DFT results

Formula, Space group, System, Functional, Remark, Result
Ge1 Hf1 O4, "I41/a, #88", -, HSE06@PBE, -, calculated smallest direct gap 5.812 eV
Al2 Ga1 In1 P4(010) surface, "Cm, #8", thickness t = 9.9 Å, HSE06@PBE, -, electron affinity 4.14 eV
Co6 Fe1, "R-3m, #166", -, MACE-MPA-0 (machine-learned potential), -, bulk modulus 170 GPa
Al4 N3 P1, "P-43m, #215", "Ar(i)×, 64 atoms/cell", HSE06, "doubtful: the cells may differ in a second way, such as a distortion that only some of them made, so their differences needn't come from the stated change", calculated widest gap near the Fermi level 2.472 eV; calculated gap between filled and empty levels 2.472 eV
Se1 Te1 W1, -, "V(Se)× in a sheet, 36-site supercell, all Δμ = 0 relative to the elemental phases", PET-MAD-S 1.6 (machine-learned potential), -, formation energy 3.08 eV
ordered Hf0.125Ti0.875Si, "Pm, #6", "Nb(Ti) (site 7 of 7), sublattice concentration 1/14", r²SCAN+D3(BJ), -, density of states within about 0.4 eV of the Fermi level 0.363 states/eV per atom
As1 Ti1(11-20) surface, "P63/mmc, #194", thickness t = 7.2 Å, r²SCAN, -, calculated band gap 0.00 eV
ordered Mg0.5Zn0.5Se(11-20) surface, "P3m1, #156", thickness t = 4.1 Å, SevenNet-l3i5 (machine-learned potential), -, surface energy 0.31 J/m2